Calculated properties

- polar orthorhombic (Pca21) HfO2 with La on 6.25% of the cation sites and F on 3.12% of the anion sites, stress-free, one quasi-random Hf30La2O62F2 cell: r2SCAN+rVV10 effective coordination of F atoms 2.8, mean bond length of fluorine atoms 2.198 Å
- monoclinic (P21/c) HfO2 with La on 12.5% of the cation sites and F on 6.25% of the anion sites, stress-free, one quasi-random Hf28La4O60F4 cell: r2SCAN+rVV10 effective coordination of F atoms 2.6, mean bond length of fluorine atoms 2.251 Å
- tetragonal P42/nmc HfO2 co-doped with Y on 12.5% of cation sites and F on 6.25% of anion sites, σ = 0, single SQS configuration, Hf28Y4O60F4: r2SCAN+rVV10 (remark: the tetragonal cell is distorted, and is tetragonal only on average) effective coordination of F atoms 2.3, mean bond length of fluorine atoms 2.153 Å
- tetragonal P42/nmc ZrO2 co-doped with Ga on 12.5% of cation sites and F on 6.25% of anion sites, σ = 0, single SQS configuration, Zr28Ga4O60F4: r2SCAN+rVV10 (remark: the tetragonal cell is distorted, and is tetragonal only on average) effective coordination of F atoms 2.3, mean bond length of fluorine atoms 2.144 Å
- monoclinic (P21/c) ZrO2 with Y on 6.25% of the cation sites and F on 3.12% of the anion sites, stress-free, one quasi-random Zr30Y2O62F2 cell: r2SCAN+rVV10 effective coordination of F atoms 2.9, mean bond length of fluorine atoms 2.200 Å
- antipolar o-ZrO2 (Pbca) doped with 6.25 cat.% Ga and with F on 3.12% of the anion sites, σ = 0, single SQS configuration, Zr30Ga2O62F2: r2SCAN+rVV10 effective coordination of F atoms 2.4, mean bond length of fluorine atoms 2.185 Å
- Gd,F-codoped monoclinic ZrO2 (P21/c) with Gd on 12.5% of cation sites and F on 6.25% of anion sites, σ = 0, single SQS configuration, Zr28Gd4O60F4: r2SCAN+rVV10 effective coordination of F atoms 2.9, mean bond length of fluorine atoms 2.226 Å
- tetragonal P42/nmc HfO2 co-doped with Y on 6.25% of cation sites and F on 3.12% of anion sites, σ = 0, single SQS configuration, Hf30Y2O62F2: r2SCAN+rVV10 (remark: the tetragonal cell is distorted, and is tetragonal only on average; the atoms moved further after the cell was relaxed, which leaves some stress) effective coordination of F atoms 2.5, mean bond length of fluorine atoms 2.176 Å
- Al,F-codoped monoclinic ZrO2 (P21/c) with Al on 6.25% of cation sites and F on 3.12% of anion sites, σ = 0, single SQS configuration, Zr30Al2O62F2: r2SCAN+rVV10 effective coordination of F atoms 2.4, mean bond length of fluorine atoms 2.119 Å
- tetragonal (P42/nmc) HfO2 with Y on 3.12% of the cation sites and F on 1.56% of the anion sites, stress-free, one quasi-random Hf31YO63F cell: r2SCAN+rVV10 effective coordination of F atoms 3.2, mean bond length of fluorine atoms 2.244 Å
- polar o-HfO2 co-doped with cation-site Sc (6.25%) and anion-site F (3.12%), σ = 0, single SQS configuration, Hf30Sc2O62F2: r2SCAN+rVV10 effective coordination of F atoms 2.9, mean bond length of fluorine atoms 2.205 Å
- tetragonal P42/nmc ZrO2 co-doped with Sc on 12.5% of cation sites and F on 6.25% of anion sites, σ = 0, single SQS configuration, Zr28Sc4O60F4: r2SCAN+rVV10 effective coordination of F atoms 2.8, mean bond length of fluorine atoms 2.203 Å
- polar orthorhombic (Pca21) ZrO2 with Sc on 3.12% of the cation sites and F on 1.56% of the anion sites, stress-free, one quasi-random Zr31ScO63F cell: r2SCAN+rVV10 effective coordination of F atoms 2.9, mean bond length of fluorine atoms 2.217 Å
- antipolar o-HfO2 (Pbca) doped with 3.12 cat.% Al and with F on 1.56% of the anion sites, σ = 0, single SQS configuration, Hf31AlO63F: r2SCAN+rVV10 effective coordination of F atoms 2.6, mean bond length of fluorine atoms 2.216 Å
- (Sc, F)-codoped Pbcn HfO2 with 3.12% of the cations replaced by Sc and 1.56% of the anions by F, σ = 0, single SQS configuration, Hf31ScO63F: r2SCAN+rVV10 effective coordination of F atoms 2.9, mean bond length of fluorine atoms 2.207 Å
- tetragonal P42/nmc HfO2 co-doped with Gd on 3.12% of cation sites and F on 1.56% of anion sites, σ = 0, single SQS configuration, Hf31GdO63F: r2SCAN+rVV10 effective coordination of F atoms 3.2, mean bond length of fluorine atoms 2.254 Å